{"formula": "HfO2", "sg": "Pca21", "case": "La on Hf's site next to La on Hf's site", "xc": "HSE06", "remark": "the host may rearrange around La_Hf–La_Hf(+2); the host may rearrange around La_Hf(+1)", "E_bind for La_Hf^1+ + La_Hf^1+ -> (La_Hf–La_Hf)^2+ (energy cost of separating the pair) [eV]": 0.42}
{"formula": "beta-Ga2O3", "sg": "C2/m", "case": "C on O's site next to Hf on Ga's site", "xc": "HSE06", "remark": "the host may rearrange around C_O–Hf_Ga(+3); the host may rearrange around C_O(+2)", "E_bind for C_O^2+ + Hf_Ga^1+ -> (C_O–Hf_Ga)^3+ (energy cost of separating the pair) [eV]": -1.20}
{"formula": "cubic diamond (C)", "case": "C–Al defect pair (C_i–Al_C)", "xc": "r2SCAN", "E_bind for Al_C^1- + C_i^1+ -> (Al_C–C_i)^0 (energy cost of separating the pair) [eV]": 2.72, "E_bind for Al_C^1- + C_i^0 -> (Al_C–C_i)^1- (energy cost of separating the pair) [eV]": 1.44, "E_bind for Al_C^1- + C_i^1- -> (Al_C–C_i)^2- (energy cost of separating the pair) [eV]": 1.64}
{"formula": "alpha-quartz SiO2", "case": "F–F defect pair (F_i–F_O)", "xc": "HSE06", "remark": "F_i(+1) can rearrange into a lower defect; F_i can rearrange into a lower defect", "E_bind for EF at the VBM (energy cost of separating the pair) [eV]": 0.24}
{"formula": "α-Al2O3", "sg": "#167", "case": "vacancy–Ge defect pair (Vac_O–Ge_Al)", "xc": "r2SCAN", "remark": "Ge_Al–v_O can rearrange into a lower defect", "E_bind for Ge_Al^1+ + Vac_O^2+ -> (Ge_Al–Vac_O)^3+ (energy cost of separating the pair) [eV]": -0.92, "E_bind for Ge_Al^1+ + Vac_O^0 -> (Ge_Al–Vac_O)^1+ (energy cost of separating the pair) [eV]": 2.07, "E_bind for Ge_Al^0 + Vac_O^0 -> (Ge_Al–Vac_O)^0 (energy cost of separating the pair) [eV]": 2.30, "E_bind for Ge_Al^1- + Vac_O^0 -> (Ge_Al–Vac_O)^1- (energy cost of separating the pair) [eV]": 1.55, "E_bind for Ge_Al^2- + Vac_O^0 -> (Ge_Al–Vac_O)^2- (energy cost of separating the pair) [eV]": 2.70}
{"formula": "cubic In2O3", "case": "N–Ga defect pair (N_O–Ga_In)", "xc": "PBE0", "remark": "the host may rearrange around Ga_In–N_O(+4)", "E_bind for Ga_In^0 + N_O^4+ -> (Ga_In–N_O)^4+ (energy cost of separating the pair) [eV]": 0.55}
{"formula": "wurtzite GaN", "sg": "P63mc", "case": "Mn on Ga's site next to a vacancy of Ga", "xc": "HSE06", "E_bind for EF at the VBM (energy cost of separating the pair) [eV]": 0.30, "E_bind for EF at midgap (energy cost of separating the pair) [eV]": 0.81, "E_bind for EF at the CBM (energy cost of separating the pair) [eV]": -0.88, "E_bind for neutral defects (energy cost of separating the pair) [eV]": 0.81}
{"formula": "4H-SiC", "sg": "#186", "case": "O–S defect pair (O_i–S_C)", "xc": "HSE06", "E_bind for EF at midgap (energy cost of separating the pair) [eV]": 0.21, "E_bind for EF at the CBM (energy cost of separating the pair) [eV]": 1.12, "E_bind for neutral defects (energy cost of separating the pair) [eV]": 2.41}